First-principles data

Pt$_2$Se$_3$Te, isolated sheet / GGA-PBE / calculated maximum gap around the Fermi energy: 0.475 eV / calculated HOMO-LUMO energy gap ΔE$_{HL}$: 0.475 eV
MgZn$_2$Te$_3$ in P3m1, trigonal, P$_\text{Te}$ center (next to 1 Mg and 3 Zn), P doping level: 8.33% / HSE / calculated maximum gap around the Fermi energy: 2.141 eV / calculated HOMO-LUMO energy gap ΔE$_{HL}$: 0.000 eV
ZnS in Imm2, orthorhombic, P$_\text{S}$ center, doped with 25% phosphorus and biaxially strained by +0.75% in the (110) plane / r²SCAN / calculated maximum gap around the Fermi energy: 2.583 eV / calculated HOMO-LUMO energy gap ΔE$_{HL}$: 0.000 eV; vs observed: undoped ZnS (β, zincblende, F-43m): band gap 3.84 eV
Y$_3$Sc$_4$N$_7$ in R3m, rhombohedral, Hf$_\text{Y}$ center (site 1 of 3), Hf doping level: 11.1% / r2SCAN+D3(BJ)-ATM / calculated maximum gap around the Fermi energy: 0.367 eV / calculated HOMO-LUMO energy gap ΔE$_{HL}$: 0.000 eV
beta-Si3N4 in P63/m / HSE06@PBE / calculated maximum gap around the Fermi energy: 5.718 eV / calculated HOMO-LUMO energy gap ΔE$_{HL}$: 5.718 eV; vs observed: Si3N4 (amorphous): band gap 5.0 eV (298 K)
SnPbSTe in R3m, rhombohedral, Cl$_\text{Te}$ center, Cl doping level: 7.69% / DFT-LDA / calculated maximum gap around the Fermi energy: 0.248 eV / calculated HOMO-LUMO energy gap ΔE$_{HL}$: 0.000 eV
SnGe$_2$Si$_2$ in Cm, monoclinic, Si$_\text{Ge}^{0}$ center (next to 3 Si and 1 Sn), cell size N$_{atoms}$ = 30 / HSE06@PBE / calculated maximum gap around the Fermi energy: 0.767 eV / calculated HOMO-LUMO energy gap ΔE$_{HL}$: 0.767 eV
La$_3$LuO$_6$ in Cm, monoclinic, Lu$_\text{i}^{0}$ center, cell size N$_{atoms}$ = 30 / WC / calculated maximum gap around the Fermi energy: 2.584 eV / calculated HOMO-LUMO energy gap ΔE$_{HL}$: 0.000 eV